When ordered In0.75Al0.25P (No. 121) (temperature: 900, bands: hse06, carriers: holes, doping: 19) is calculated with strained cells' stresses (r2SCAN+rVV10), the longitudinal modulus, as AMSET was given it is 126 GPa. When CdGa4As4Se (No. 160) is calculated with HSE06, the calculated least direct gap is 1.11 eV. We ran r2SCAN on A15 Nb3Sb and found that its redness a* less yellowness b* is -3.6. When the (120) surface of DyAlO3 (Pnma) is calculated with r2SCAN+rVV10, the surface energy is 2.1 J/m2.